With DFT-LDA, we obtain for LiLa<sub>4</sub>CuO<sub>8</sub> (Cmmm, no. 65) (uniaxial strain ∥ [100]: +1.6%) a maximum first-shell bond length around copper of 1.799 Å and an average strain perpendicular to the loading direction of -0.456 %.